Computed values

With HSE06, we obtain for C on N's site next to Ca on Al's site in wurtzite AlN (space group P63mc) (charge +1, spin 1/2, about Cs symmetry, nucleus: Ca with 3 N at 2.17 to 2.23 Å and 1 C at 2.31 Å, part of the defect, 2.23 Å from the atom with the most spin) (remark: this charge is never the stable one; rough, as it's sensitive to the k-mesh; the isotropic part lacks core polarization) an isotropic ⁴³Ca hyperfine coupling a of -15.9 MHz and an anisotropic ⁴³Ca hyperfine constant b (A∥ = a + 2b) of -7.01 MHz.